Within HSE06 hybrid DFT, C on O's site next to Sc on Hf's site in monoclinic HfO2 (space group P21/c) (charge 0, spin 1/2, on the O site with 3 Hf at a mean 2.08 Å, about C1 symmetry, nucleus: O with 4 Hf at 2.11 to 2.27 Å, 2.55 Å from the atom with the most spin) is found to have a ¹⁷O HFC principal value Aii (lowest in magnitude) of -9.27 MHz, a ¹⁷O A-tensor eigenvalue of intermediate magnitude of -9.37 MHz, a ¹⁷O principal hyperfine coupling constant (largest in magnitude) of -21.9 MHz and an A_iso^core(¹⁷O) of 2.91 MHz.
Within HSE06 hybrid DFT, the complex formed by Si on the Al site and Mg on the Al site in α-alumina (space group R-3c) (charge -1, spin 1/2, about C1 symmetry, nucleus: O with 3 Al at 1.80 to 1.92 Å, 2.34 Å from the atom with the most spin) (remark: this charge is never the stable one) is found to have a ¹⁷O HFC principal value Aii (lowest in magnitude) of -89.7 MHz, a ¹⁷O A-tensor eigenvalue of intermediate magnitude of -89.8 MHz, a ¹⁷O principal hyperfine coupling constant (largest in magnitude) of -126 MHz and an A_iso^core(¹⁷O) of 8.29 MHz.